First-principles data

At the r²SCAN+rVV10 level, Bi₂Nb₄O₁₃ (#5) shows a magnetic moment per atom of 0.00 μ_B/atom.

According to DFT-r2SCAN, Mn₂ZnAl₃ (#51) has a magnetic moment per atom of 0.99 μ_B/atom.

At the r²SCAN+rVV10 level, MgNi₅As₄ (#105) shows a magnetic moment per atom of 0.00 μ_B/atom.

At the r²SCAN+rVV10 level, BiScO₂ (#147) shows a magnetic moment per atom of 0.00 μ_B/atom.